First-principles data

Formula	Symmetry	Theory	Calculated electronic band gap [eV]	measured
α-gadolinium(III) sulfide	-	HSE06 hybrid DFT	1.53	Gd2S3 (phase not stated): band gap 2.55 eV
Bi2O3 (bismuth sesquioxide)	P4_2/n	G0W0 with spin-orbit coupling	2.54	Bi2O3 (P21/c): band gap 2.8 eV (approximate)
Al2VS4	Pnma	HSE06 hybrid DFT	2.83	-
Na2B5C2N3	C2	r2SCAN meta-GGA	1.37	-
LaBiAl2O6	Cmc2_1	HSE06 hybrid DFT	4.97	-
Ba7Ca16BeBr48	Cm	r²SCAN0	6.45	-
Ba4Sb2O	Pnma	an optimally tuned hybrid with spin-orbit coupling	1.76	-
Ra2InSb2F	P-4m2	HSE06 hybrid DFT	0.44	-
In3AsSe3	Pmn2_1	r²SCAN+rVV10	0.52	-
Pb2Bi2Cu2O4TeSe	P4/nmm	HSE06 hybrid DFT	0.27	-
TaNi4IrBi2	P4/mmm	r2SCAN meta-GGA	0.00	-
majindeite (Mg2Mo3O8)	-	r2SCAN meta-GGA	1.99	-
CdZnTe2	I-42d	HSE06+D3	2.00	-
InSnTe3	P2_1/m	optB88-vdW	0.00	-
BaAu2O4	Cmmm	r2SCAN meta-GGA	1.64	-
PbO (plumbous oxide)	Ibam	HSE06 hybrid DFT	2.85	PbO (phase not stated): band gap 2.8 eV